First-principles data

Crystal	Symmetry	Case	Functional	e²Qq/h (¹⁴N) [MHz]	∫(ρ↑ − ρ↓) dV over the atom's Voronoi cell [electrons]
β-Si3N4	P6_3/m, No. 176	Ta interstitial defect (Ta_i), charge +1, spin 1, about S6 symmetry, nucleus: N with 3 Si at 1.71 to 1.73 Å, 4.46 Å from the atom with the most spin, mean of 6 alike	r2SCAN on HSE06 geometries	-2.39	0.002
wurtzite AlN	P6_3mc, No. 186	antisite Al on the N sublattice (Al_N), charge +1, spin 3/2, about C3v symmetry, nucleus: N with 4 Al at 1.85 to 1.90 Å, 3.46 Å from the atom with the most spin, mean of 3 alike	r2SCAN on HSE06 geometries	0.31	0.038